| formula | symmetry | case | theory | remark | result | expt. |
|---|---|---|---|---|---|---|
| (201) CoSi surface | P213 | outer planes as cut: Co/Co/Co/Si at depths of 0.0/0.4/0.6/0.8 Å | rev-vdW-DF2 | not checked against measurements | WF 4.61 eV | CoSi (P213): work function 4.87 eV (polycrystal) |
| gaseous C4F10 | - | name: decafluorobutane | ωB97M-V//ωB97X-D3(BJ) | - | fluorine 2p content of the orbital vacated by vertical electron removal 61 %; carbon 2p content of the orbital vacated by vertical electron removal 32 %; rms radius of the hole orbital for vertical ionization 2.0 Å | - |
| bare, unpassivated amorphous InGaZnO4 | - | C atom (bonded to O and Co, and to O of the surface) of intact adsorbed CoCp(CO)2, surface coverage 0.86 nm⁻² | HSE06 ΔSCF on r²SCAN+rVV10 geometries | its lab check passed, but had no case like this; one small patch, and a learned potential made the glass; a bond of the surface opens; less sure, as electrons probably drifted into a level that the hole pulls down | C 1s core-level binding energy (CLBE, from the surface's pre-adsorption vacuum level, aligned to one measured peak) 293.61 eV | - |
| I elimination from adsorbed cyclo[CH(SiI)CHCHCHCH] to adsorbed cyclo[CH(Si)CHCHCHCH] plus adsorbed I on the Si-terminated NbSi2(10-12) surface | - | - | harmonic transition-state theory on optB88-vdW//rev-vdW-DF2 | the same calculation in rev-vdW-DF2 missed its lab check on barriers | log10 of the forward rate constant in s⁻¹ at 200 °C 10.6; log10 of the forward rate constant in s⁻¹ at 300 °C 11.3; log10 of the forward rate constant in s⁻¹ at 400 °C 11.9; log₁₀(k_−1/s⁻¹), reverse step, per site with θ = 1 for each reacting adsorbate, T = 300 °C 4.9 | - |
| bare monoclinic ZrO2(-111) | - | reaction Zr* + 2 Ga(CH3)3(g) → [2 Ga in Zr's place, with 2 CH3 adsorbed]* + Zr(CH3)4(g) at a top Zr atom (originally bonded to 6 O), 1.33 nm² cell | r²SCAN+rVV10 | not checked against measurements | conversion energy ΔE_conv 3.16 eV | - |
| (Sr, Ti) co-doped layered hexagonal GaN with 12.5% Sr and 12.5% Ti on the cation sites, layers held flat | - | zero external stress, random alloy modelled by one Ga36Sr6Ti6N48 SQS | r2SCAN | not checked against measurements | ΔE relative to wurtzite 359.4 meV per formula unit | - |
| Si(100) (2×1) reconstructed surface with every dimer atom capped by one H | - | reaction Si-H* + RuCp2 → Si-Ru(C5H5)* + CpH (RuCp2 = bis(cyclopentadienyl)ruthenium), simulation cell cross-section 1.18 nm² | optB88-vdW//r²SCAN+rVV10 | not checked against measurements | reaction energy to the adsorbed products, relative to the separated reactants 0.91 eV; overall energy change of reaction from isolated reactants to isolated products 1.63 eV; energy cost of desorbing the volatile by-product 0.72 eV | - |
| freestanding HfO2 membrane with (101) faces and 8 cation layers, derived from the polar oIII polymorph (Pca2_1) | - | polar axis [001], adsorbed species: NH2⁻ (positive face) and H⁺ (negative face), 1 each per 36 Å² | r²SCAN+rVV10 | not checked against measurements | average cation Bader charge in cation layer 1 (counted from the positive polar surface) 2.59 e; average cation Bader charge in cation layer 2 (counted from the positive polar surface) 2.64 e; average cation Bader charge in cation layer 3 (counted from the positive polar surface) 2.67 e; average cation Bader charge in cation layer 4 (counted from the positive polar surface) 2.66 e; average cation Bader charge in cation layer 5 (counted from the positive polar surface) 2.66 e; average cation Bader charge in cation layer 6 (counted from the positive polar surface) 2.66 e | - |